DFT results

According to r2SCAN, averaged at 300 K, over all directions, barium titanium oxide (Ba$_3$TiO$_5$) [I4/mcm, no. 140] has an avg. m$_h$* of 1.45 m0.
At the r2SCAN+rVV10, averaged at 300 K level, silver gallium telluride (AgGaTe$_2$) [I$\bar{4}$2d, no. 122] shows an avg. m$_h$* of 0.39 m0.
According to r2SCAN+rVV10, without spin-orbit coupling, averaged at 300 K, over all directions, VCu$_3$Te$_3$Se [R3m, no. 160] has an avg. m$_h$* of 0.46 m0.
At the r2SCAN, averaged at 300 K, over all directions level, Y$_2$O$_4$ [C2/m, no. 12] shows an avg. m$_h$* of 2.12 m0.
According to r2SCAN+rVV10, averaged at 300 K, LaAsO3 [P21/c] has an avg. m$_h$* of 2.80 m0.
At the r2SCAN, averaged at 300 K, over all directions level, cadmium zinc selenide (Cd$_3$ZnSe$_4$) [P$\bar{4}$3m, no. 215] shows an avg. m$_h$* of 0.82 m0.
At the r2SCAN+rVV10, averaged at 300 K level, delafossite-type TaCuN$_2$ shows an avg. m$_h$* of 0.40 m0.
At the r2SCAN+rVV10, averaged at 300 K level, zinc beryllium oxide (ZnBeO$_2$) [Pna2$_1$, no. 33] shows an avg. m$_h$* of 2.32 m0.
According to r2SCAN, without spin-orbit coupling, averaged at 300 K, over all directions, titanium tin oxide (Ti$_3$SnO$_8$) [Immm, no. 71] has an avg. m$_h$* of 1.94 m0.
At the r2SCAN+rVV10, averaged at 300 K level, CdGaSbSe [R3m] shows an avg. m$_h$* of 0.34 m0.
At the r2SCAN+rVV10, averaged at 300 K level, zirconium tin oxide (ZrSnO$_4$) [Cmmm, no. 65] shows an avg. m$_h$* of 1.81 m0.
At the r2SCAN+rVV10, without spin-orbit coupling, averaged at 300 K, over all directions level, Ba$_2$HoB$_2$O$_6$Cl [P2$_1$/m, no. 11] shows an avg. m$_h$* of 3.30 m0.
At the r2SCAN+rVV10, averaged at 300 K level, Ba2S3 [I41md] shows an avg. m$_h$* of 1.36 m0.
According to r2SCAN+rVV10, without spin-orbit coupling, averaged at 300 K, over all directions, magnesium vanadium oxide (Mg$_4$VO$_5$) [I4/m, no. 87] has an avg. m$_h$* of 21.41 m0.
At the r2SCAN+rVV10, averaged at 300 K level, beryllium oxide (BeO) [Pm$\bar{3}$n, no. 223] shows an avg. m$_h$* of 1.08 m0.
At the r2SCAN, without spin-orbit coupling, averaged at 300 K, over all directions level, copper cadmium aluminum sulfide (CuCdAlS$_3$) [C222$_1$, no. 20] shows an avg. m$_h$* of 2.49 m0.